Simulation summary

crystal	functional	remark	result
Pd(111) coating on orthorhombic perovskite-structured CaZrO3(001)	r²SCAN+rVV10 with HSE06 band edges	-	Φ_Bn 2.52 eV
MoS2 monolayer–a-Ti0.6Al0.4O1.8 interface	r²SCAN with hybrid band edges	a learned potential made the glass; this method failed its lab check	conduction-edge offset (barrier for electrons) 0.74 eV; valence-edge offset (barrier for holes) 2.517 eV